Calculated properties

amorphous Si3N4 with 4.3 NH2 and 4.3 NH per nm², reaction N-H* + RuCpEt(CO)2 → N-RuEt(CO)2* + CpH (RuCpEt(CO)2 = dicarbonyl(cyclopentadienyl)(ethyl)ruthenium), 1.16 nm² cell / rev-vdW-DF2//r²SCAN+rVV10 (remark: not checked against measurements; its edge-sharing tetrahedra may be unusually reactive; one patch of a glass that a learned potential made; the slab has a lower form) / reaction energy (from the separated reactants to the adsorbed products) 0.48 eV / reaction energy (from the separated reactants to the separated products) 1.07 eV / desorption energy of the gaseous product 0.59 eV
interstitial H in non-crystalline In-Ga oxide of metal ratio In:Ga = 1:2, q = -1, H–Ga = 1.55 Å, nearest O at 2.35 Å from H / r²SCAN (remark: a learned potential made the glass; this method's wavenumbers just missed their lab check) / highest harmonic wavenumber of H 1991 cm-1 / Bader charge of H -0.42 e
a-TiO2 (4.1 OH/nm²), reaction Mo(CO)6 → Mo(CO)5* + CO, supercell area 1.46 nm², p_gas = 10 Pa / transition-state theory on r²SCAN+rVV10 (remark: this method missed its lab check on sticking probabilities; one patch of a glass that a learned potential made) / Arrhenius activation energy of the reaction from the adsorbed state (250 °C) 1.25 eV / log10 of the prefactor of the reaction from the adsorbed state in s⁻¹ (250 °C) 12.7 / log10 of the rate constant of the reaction from the adsorbed state in s⁻¹ (250 °C) 0.6 / log10 of the reverse rate constant in s⁻¹ (250 °C) 6.6 / log10 of the reaction probability per collision (250 °C) -10.5
clean Si(100)-p(2×2) with buckled dimers, surface Si atom (bonded to 3 Si, and to Al of the adsorbate; 0.3 Å below the adsorbate-free surface's top heavy atom) beside reacted AlMeCl2 (split into AlCl2 (on Si) and CH3 (on Si)), 0.85 nm⁻² coverage / r²SCAN on r²SCAN+rVV10 geometries (remark: other products may be lower) / Bader charge of Si (ground state) -0.52 e / Bader charge of Si (with the core hole, counting its charge) -1.58 e
H_i in a-InGaZnO4 (quench rate 3 K/ps), q = -1, hydroxyl with O–Ga = 1.85 Å and O–Zn = 2.02 Å, next O at 2.01 Å from H / r²SCAN (remark: a learned potential made the glass; this method's wavenumbers just missed their lab check) / harmonic O-H stretch wavenumber 3438 cm-1 / O-H bond length 0.980 Å / Bader charge of H 0.62 e
the gas-phase ion-pair formation e⁻ + LaH(OMe)2 → LaH(OMe)⁺ + OCH3⁻ + e⁻ / PBE0-D3(BJ)//ωB97X-D3(BJ) (remark: not checked against measurements) / thermochemical threshold energy at 0 K 8.36 eV
gaseous Zr(OH)3, name: trihydroxozirconium / r²SCAN-D4//ωB97X-D3(BJ) (remark: not checked against measurements) / vertical ionization energy 6.54 eV / adiabatic ionization energy 6.33 eV / vertical electron affinity 0.01 eV / adiabatic electron affinity 0.18 eV / anion vertical detachment energy 0.61 eV
bare Co(0001), ordered monolayer of the phosphonic acid C11H25O3P (R-PO(OH)2 → RPO3H* + ½ H2, R = undecyl), 3.17 molecules per nm², 1 per cell / rev-vdW-DF2 (remark: this kind of calculation missed its lab check; such tilts were far too large) / tilt of the tails from the surface normal 57 degrees
amorphous Al2O3 with 7.2 F per nm², C atom (bonded to 3 H and Al; one of 2 alike) of intact adsorbed AlMe3, coverage 0.90 per nm² / r²SCAN on r²SCAN+rVV10 geometries (remark: one small patch, and a learned potential made the glass; the surface is metastable, as it has a lower form; partly dissociated, with a bond stretched by over 18%; at best metastable, as a reacted form is lower; a bond of the surface opens) / Bader charge of C (ground state) -0.76 e / Bader charge of C (with the core hole, counting its charge) -1.39 e / adsorbate's gain of Bader electrons with the core hole (which overstates the charge transfer) 0.07 / range of the initial-state C 1s shifts over the like atoms (highest less lowest) 0.15 eV
gas-phase dissociative electron attachment e⁻ + AlH(nBu) → AlH⁻ + nBu / r²SCAN-D4//ωB97X-D3(BJ) (remark: not checked against measurements) / thermochemical threshold energy at 0 K 1.49 eV
Si-rich a-SiN:H with 13 at.% H (Si52N56H16 model), reaction Si-N + HF → Si-F + H-N of one molecule with one Si-N bond, at one 1.79 Å bond picked for a low product, with the attacked Si bonded to 3 N and 1 Si, and the leaving N to 3 Si at angles of 111° and 128° to the bond, in the product / r²SCAN+rVV10 (remark: the glass is a bond-switching model) / Bader charge of the attacked Si 2.16 e / Bader charge of the leaving N -1.96 e / Bader charge of the molecule's F -0.89 e / Bader charge of the transferred H 0.45 e
a-HfO2 (6.7 OH/nm²), H2 adsorbed on a full inhibitor layer of butanethiol (bound by BuSH + OH* → C4H9S* + H2O; 3.3 per nm²), simulation cell cross-section 1.19 nm² / transition-state theory on HSE06-D3(BJ)//r²SCAN+rVV10 (remark: r2SCAN+rVV10 missed its lab check on layers' densities and losses; one patch of a glass that a learned potential made) / log10 of the rate constant of molecular desorption in s⁻¹ (450 °C) 13.2
NH2* on Ni-terminated δ-Ni2Si(100) (b < a < c), cell cross-section 1.05 nm^2 / rev-vdW-DF2 (remark: the surface itself rearranges; at best metastable in rev-vdW-DF2; a forced packing, past saturation) / work function (15.3 per nm²) 3.36 eV / mean Bader charge per adsorbate (15.3 per nm²) -0.59 e
Pca2₁ Hf0.5Zr0.5O2 with 3.12% Ca on cation sites, compensated by vacancies on 1.56% of O sites, (111) epitaxial film, biaxial strain of +2%, alloy modelled by one Zr16Hf15CaO63 SQS, spatially uniform switching by oxygen transit through the metal planes, via Pbcm / HSE06 on r²SCAN+rVV10 geometries / calculated band gap (at the transition state) 4.99 eV
gas-phase ligand exchange Pt(MeCp)(CH3)3 + SiH3N(CH3)2 → Pt(N(CH3)2)(MeCp)(CH3)2 + SiH3CH3 / ωB97X-D3(BJ) / Pt-N distance (new bond in the first product) 2.03 Å / Pt-N Mayer bond order (new bond in the first product) 0.78 / Hirshfeld charge on the Pt in the first product 0.53 e / Si-C distance (new bond in the second product) 1.87 Å / Si-C Mayer bond order (new bond in the second product) 1.10 / Hirshfeld charge on the Si in the second product 0.31 e
wurtzite AlN with B on 12.5% of the cation sites and Gd on 12.5% of the cation sites, stress-free, one quasi-random Al36B6Gd6N48 cell / r²SCAN+rVV10 / mean Born effective charge of Al (perpendicular to c) 2.60 e / mean Born effective charge of Al (along c) 2.73 e / mean Born effective charge of Gd (perpendicular to c) 3.34 e / mean Born effective charge of Gd (along c) 3.39 e / mean Born effective charge of B (perpendicular to c) 2.23 e / mean Born effective charge of B (along c) 2.43 e